1. Sc-doped zinc-blende GaN (33.3% of cations replaced), cell and ions relaxed to zero stress, single Ga32Sc16N48 SQS cell: r²SCAN lattice constant a 4.624 Å
2. zinc-blende SiC, Sn dopant on a Si site, neutral defects at 1e20 cm⁻³: HSE06 (partly with r²SCAN force constants) + T-matrix and Boltzmann transport (remark: the same calculation in r2SCAN missed its lab check; may not be converged in the phonon mesh; from a small supercell, whose images affect the defect strongly) lattice thermal conductivity at 300 K (with only the defect's mass change) 215 W/(m K), lattice thermal conductivity at 300 K (with only the defect's force-constant change) 419 W/(m K)
3. Sb_6 cluster adsorbed on Ti(0001), lowest-energy isomer identified, without surface reaction: GGA-PBEsol (remark: the same calculation in r2SCAN+rVV10 missed its lab check; a larger cell may hold a lower, longer shape; the program warned about an electronic state; the slab's magnetism may be an artefact) binding energy per atom against isolated adatoms (positive if bound) -0.05 eV, energy to detach one atom as an isolated adatom -0.12 eV, binding energy per atom against free atoms (positive if bound) 4.79 eV, energy to split into adsorbed clusters of 4 and 2 atoms -0.12 eV, energy to split into adsorbed clusters of 3 and 3 atoms -0.26 eV
4. an extra Ru atom in amorphous La2Si2O7, charge 0, mean over cells' lowest sites: r²SCAN (remark: a learned potential made the glass) Bader charge of Ru 0.20 e, net spin moment 1 μB
5. amorphous In-Zn oxide (In:Zn = 1:1), In atom (bonded to 6 O; 2.80 Å from the defect) at interstitial H (charge -1; as H on metal; nearest metals In at 1.8 Å, Zn at 1.9 Å, In at 2.5 Å, In at 2.8 Å and Zn at 2.8 Å): r²SCAN (remark: not checked against measurements; a learned potential made the glass; usually not the lowest form at this charge; without the cell's charged background, about 0.2 eV higher per unit of positive charge; with the core hole its sign may differ) initial-state In 1s binding-energy shift (relative to its element's mean in the defect-free film) -0.05 eV, initial-state In 1s binding-energy shift (relative to the same atom without the defect) -0.09 eV
6. amorphous indium gallium zinc oxide with an atomic ratio of In:Ga:Zn = 2:1:3, O atom (bonded to 1 In and 3 Zn; 3.32 Å from the defect) at interstitial H (charge -1; as H on metal; nearest metals Zn at 1.6 Å, Zn at 1.9 Å, Zn at 2.1 Å, Zn at 2.3 Å and Zn at 3.0 Å): r²SCAN (remark: such values missed their lab check; a learned potential made the glass; usually not the lowest form at this charge) quadrupole coupling C_Q of ¹⁷O 3.59 MHz, field-gradient asymmetry η 0.61
7. ZnInGaO4 in R3m, no. 160, Fe dopant on an In site, ordered structure, neutral charge state, 5 unpaired electrons: GGA-PBEsol on-site force constant of Fe (softest direction) 6.2 eV/Å², on-site force constant of Fe (intermediate direction) 11.5 eV/Å², on-site force constant of Fe (stiffest direction) 11.5 eV/Å²
8. wurtzite ZnO, Mn dopant on a Zn site, charge +1, spin 2, about Cs symmetry, nucleus: Zn with 4 O at 1.95 to 2.02 Å, 3.26 Å from the atom with the most spin, mean of 2 alike: HSE (remark: the isotropic part lacks core polarization) principal ⁶⁷Zn hyperfine value (smallest in size) 1.44 MHz, principal ⁶⁷Zn hyperfine value (middle in size) 1.54 MHz, principal ⁶⁷Zn hyperfine value (largest in size) 2.08 MHz
9. [MoO3(O2)]²⁻ anion in water, roughly trigonal bipyramidal, singlet, ligand bound by 2 O; ligand, in any protonation state: peroxide: ωB97M-V/SMD//B3LYP-D4 with 12 explicit outer waters total intrinsic atomic orbital charge on the outer waters -0.50 e
10. cyclo[CCH(O)CHCHCHCH] adsorbed on Ir(211): rev-vdW-DF2 (remark: this method missed its lab check) formation energy (against H2O(g), CH4(g) and H2(g)) 5.69 eV
11. bare m-HfO2(-111) surface, surface Hf atom (bonded to 6 O, and to F of the adsorbate; 1.0 Å below the adsorbate-free surface's top heavy atom; one of 2 alike) beside the adsorbed product of the step MoF6 → MoF5* + F*, areal coverage of 0.76 per square nanometer: r²SCAN ΔSCF on r²SCAN+rVV10 geometries (remark: its lab check passed, but had no case like this; its calibration, in a metal, may not carry over; the product may have lower forms; less sure for a transition metal in a compound) core-level Hf 4f7/2 binding energy (from the vacuum level of the adsorbate-free surface, calibrated to one measured line) 22.02 eV
12. cyclo[CCCHCHCHCH] adsorbed on Mo(111): RPBE//rev-vdW-DF2 (remark: the same calculation in rev-vdW-DF2 missed its lab check) formation energy (against CH4(g) and H2(g)) 7.08 eV
13. pristine tungsten (110) substrate, N atom (in C8H22MoN4; bonded to 2 C and Mo) of reacted Mo(NMe2)4 (split into C8H22MoN4 (on W) and 2 × H (on W)), areal coverage of 0.88 per square nanometer: RPBE ΔSCF on r²SCAN+rVV10 geometries (remark: not checked against measurements; other products may be lower; a charge-transfer final state, so the main line may lie higher) core-level N 1s binding-energy shift (relative to N bonded to 2 C and Mo in gaseous Mo(NMe2)4, after adding the adsorbate-free surface's work function) -1.09 eV
14. iPrOH adsorbed on amorphous SiO2 with 2.1 OSiMe3 and 2.1 OH per nm², coverage 0.69 per nm², intact: r²SCAN+rVV10 (remark: distant slab atoms move, so it may depend on the cell's size; one small patch, and a learned potential made the glass; the surface is metastable, as it has a lower form) net Bader charge on the adsorbate 0.03 e, vacuum level shift on adsorption -0.31 eV
15. Σ9 (552)/(-1-12)[1-10] asymmetric tilt grain boundary in bcc Fe: GGA-PBEsol (remark: the same calculation in r2SCAN missed its lab check; the boundary has opposed moments) grain boundary energy 2.069 J/m²
16. O2 as a molecular interstitial in an amorphous oxide with cation composition Ga:Zn = 1:5, E_F at CBM, vs. O2(g), site bordering a void, molecular O2 with S = 1 for q = 0, one O without metal bonds, the other with O–Zn bond length 2.38 Å: HISS (remark: a learned potential made the glass; not checked against measurements, and a related check on crystals missed; without dispersion; one site in one model) formation energy (charge 0) 0.54 eV, formation energy (charge -1) -1.14 eV